We ran r2SCAN on Li replacing Ga (Li_Ga) in A15 Mo₃Ga (Pm-3n) (1/8 substitution) and found that its unit-cell parameter a is 4.939 Å, its average bond length at the dopant site (12 nearest neighbors) is 2.743 Å and its ΔV/V (per-atom volumes) is -0.426 %.
We ran PBE on Zr3CN (R3c) and found that its unit-cell parameter a is 5.707 Å, its c-axis length is 15.95 Å, its theoretical density is 6.635 g/cc, its mean NN distance is 2.284 Å and its N–neighbour distance averaged over the 6 closest atoms is 2.306 Å.